{"compound": "SrAu₂", "space_group": "Imma, orthorhombic", "method": "r2SCAN", "elastic constant (C11) [GPa]": 110, "elastic constant (C12) [GPa]": 33.2, "elastic constant (C13) [GPa]": 80.0, "elastic constant (C22) [GPa]": 62.1, "elastic constant (C23) [GPa]": 34.4, "elastic constant (C33) [GPa]": 108}
{"compound": "Co2P3O10", "space_group": "P21/m", "method": "r2SCAN+U", "formation energy [eV per atom]": -2.09}
{"compound": "Na₂Mn(CO₃)₂", "space_group": "R3̄, rhombohedral", "method": "r2SCAN+U", "mean Bader charge (Na) [e]": 0.89, "mean Bader charge (Mn) [e]": 1.62, "mean Bader charge (C) [e]": 2.36, "mean Bader charge (O) [e]": -1.35}
{"compound": "Cs₃AcNp₂O₉", "space_group": "P3̄m1, trigonal", "method": "r2SCAN", "sizes of spin moments (with spin-orbit coupling, Np) [μB]": 0.98}
{"compound": "RbInGeTe₃", "space_group": "Cmcm, orthorhombic", "method": "r2SCAN+rVV10", "nearest neighbours (In–Te) [Å]": 2.74, "nearest neighbours (Ge–Te) [Å]": 3.05, "nearest neighbours (Rb–Te) [Å]": 3.71}
{"compound": "Sr₃YCo₂O₈", "space_group": "Pm, monoclinic", "method": "r2SCAN+U", "formation energy [eV per atom]": -2.50}
{"compound": "NiPdTe₄", "space_group": "P2/m, monoclinic", "method": "r2SCAN+rVV10", "formation energy [eV per atom]": -0.29}
{"compound": "C4H4AgF4N2NbO", "space_group": "Cmce", "method": "r2SCAN+rVV10", "electron density of states mass [m_e]": 2.3, "effective density of conduction states at 300 K [per cm³]": 8.8e+19, "distance to the next conduction band [eV]": 0.00, "hole mass [m_e]": 2.0, "hole density of states mass [m_e]": 2.0, "effective density of valence states at 300 K [per cm³]": 7.3e+19}
{"compound": "Sr₂LaAu₂", "space_group": "P4/mbm, tetragonal", "method": "r2SCAN", "field gradient Vzz (Sr) [×10²¹ V/m²]": -3.80, "field gradient's asymmetry (Sr)": 0.84, "quadrupole coupling size (Sr) [MHz]": 28.1, "highest NQR line (Sr) [MHz]": 4.40, "field gradient Vzz (La) [×10²¹ V/m²]": 5.38, "field gradient's asymmetry (La)": 0.00}
{"compound": "CaVSb3", "space_group": "Pbcm", "method": "r2SCAN+rVV10", "volume [Å³ per atom]": 25.2}
{"compound": "HgZn(SeCN)₄", "space_group": "I4̄, tetragonal", "method": "r2SCAN", "mean Bader basin volume (Hg) [Å³]": 25.8, "mean Bader basin volume (Zn) [Å³]": 11.4, "mean Bader basin volume (C) [Å³]": 11.9, "mean Bader basin volume (N) [Å³]": 21.1, "mean Bader basin volume (Se) [Å³]": 34.9}
{"compound": "ZnFeO(AsO₄)", "space_group": "P2₁2₁2₁, orthorhombic", "method": "r2SCAN+U", "field gradient Vzz (As) [×10²¹ V/m²]": 4.96, "field gradient's asymmetry (As)": 0.93, "quadrupole coupling size (As) [MHz]": 37.3, "highest NQR line (As) [MHz]": 21.1}
{"compound": "Hg₄MnTe₅", "space_group": "I4̄, tetragonal", "method": "r2SCAN+rVV10", "mean Bader charge (Hg) [e]": 0.17, "mean Bader charge (Mn) [e]": 0.95, "mean Bader charge (Te) [e]": -0.33}
{"compound": "AlAsS₃", "space_group": "C2/m, monoclinic", "method": "r2SCAN+rVV10", "electron effective mass [electron masses]": 0.42}
{"compound": "Fe₂NiGa inverse Heusler alloy", "method": "r2SCAN", "elastic constant (C11) [GPa]": 231, "elastic constant (C12) [GPa]": 151, "elastic constant (C44) [GPa]": 137}
{"compound": "BiHfZrO₆", "space_group": "Cmm2, orthorhombic", "method": "r2SCAN", "calculated band gap [eV]": 0.66}